- TlCdFBr2 (P21/m, monoclinic): DFT (LDA) ΔEf -1.51 eV per atom